According to PBEsol+SOC, Au3C6KN6Ni [P312] has a net magnetic moment of 0.12 μB/atom.
At the MS-PBEl level, InNi5 intermetallic [P-62m] shows a net magnetic moment of 0.35 μB/atom.
According to HLE16, SrMnIn3 intermetallic [Pm-3m] has a net magnetic moment of 0.00 μB/atom.
At the MS1 level, Co2Pt4AuNi intermetallic [P4mm] shows a net magnetic moment of 0.78 μB/atom.
According to DFT-HSE06, MgMoF6 [P63/mmc] has a net magnetic moment of 0.25 μB/atom.
According to DFT-PBEsol, Ni3Ag5 intermetallic [Cmmm] (magnetic moments reversed on every other (100) plane) (remark: doubtful) has a net magnetic moment of 0.00 μB/atom.
At the DFT-PBEsol level, ruthenium chromium arsenide (RuCrAs2) [Pmc21] shows a net magnetic moment of 0.58 μB/atom.
According to MN15-L, iron silver oxide (FeAgO4) [I-4] (+1.6% biaxial strain parallel to (100)) has a net magnetic moment of 0.20 μB/atom.